Ag2Bi4WO10(210) in #7 | r2SCAN+rVV10 | surface energy per unit area: 0.83 J m⁻²
zinc titanium nitride(100) in #33 | r²SCAN | surface energy per unit area: 1.73 J m⁻²
LiTl2CrF6(0001) in #164 | r²SCAN (remark: may be polar) | surface energy per unit area: 0.50 J m⁻²
YZr2B6(21-31) in #191 | r²SCAN | surface energy per unit area: 2.75 J m⁻²
LaBiO2Te(130) in #63 | r²SCAN | surface energy per unit area: 0.63 J m⁻²
PtGa2V2Te7 in R3m, (0001) surface | r2SCAN+D4 | surface energy per unit area: 0.13 J m⁻²
KNb3O6(SeO3)2 in R32, (01-15) surface | r²SCAN | surface energy per unit area: 0.40 J m⁻²
CaMg4SnBi2(104) in #38 | r²SCAN | surface energy per unit area: 0.44 J m⁻²
Na2Cd3SnO6 in Fddd, (010) surface | r²SCAN | surface energy per unit area: 0.75 J m⁻²
monoclinic ZrO2 in P21/c, (110) surface | r2SCAN+rVV10 | surface energy per unit area: 1.71 J m⁻² [experiment: ZrO2 (monoclinic, P21/c): mean surface energy = 1.9 J/m² (surface enthalpy, derived from experimental data)]
IrSiP(100) in #31 | r²SCAN | surface energy per unit area: 1.83 J m⁻²
Ba4Zn3Ga5(10-14) in #187 | r²SCAN | surface energy per unit area: 0.62 J m⁻²
TaBeB(114) in #119 | r²SCAN | surface energy per unit area: 3.55 J m⁻²
LiBa4Ge2ON5(10-1) in #1 | r²SCAN | surface energy per unit area: 0.56 J m⁻²
TiFe4Co2Al2Si3(11-20) in #164, non-spin-polarized | r²SCAN | surface energy per unit area: 2.47 J m⁻²
NaFeS2(102) in #122 | r²SCAN | surface energy per unit area: 0.54 J m⁻²